crystal & space group & theory & remark & net moment [μB/atom] \\
\hline
CrFe$_{3}$Si$_{4}$ & P2$_{1}$, No. 4 & DFT (r2SCAN) & the magnetic order is undecided & 0.59 \\
Sr$_{3}$GeV$_{2}$O$_{9}$ & P$\bar{3}$m1, No. 164 & DFT (r2SCAN) & - & 0.13 \\
LaAgTi$_{2}$O$_{6}$ & R32, No. 155 & r2SCANh & - & 0.00 \\
Cu$_{2}$SiTe$_{3}$ & Cmc2$_{1}$, No. 36 & r2SCAN+rVV10 & - & 0.00 \\
IrGeP & Pmn2$_{1}$, No. 31 & DFT (r2SCAN) & - & 0.00 \\
Ca$_{5}$V$_{3}$O$_{13}$ & P6$_{3}$/m, No. 176 & DFT (r2SCAN) & - & 0.00 \\
HfNbBi2 & P4/nmm & r2SCAN+D4 & - & 0.00 \\
Rh$_{3}$InBi$_{2}$ & P6/mmm, No. 191 & rev-vdW-DF2 & - & 0.00 \\
Sc$_{2}$Cd$_{2}$O & P$\bar{3}$m1, No. 164 & r2SCAN+rVV10 & - & 0.00 \\
Pt$_{3}$GeO$_{8}$ & C2/m, No. 12 & hybrid DFT (HSE06) & - & 0.00 \\
K$_{2}$Hg$_{2}$Sb$_{2}$Te$_{5}$S & Pmn2$_{1}$, No. 31 & r2SCANh & - & 0.00 \\
WP & I4$_{1}$md, No. 109 & DFT (r2SCAN) & - & 0.00 \\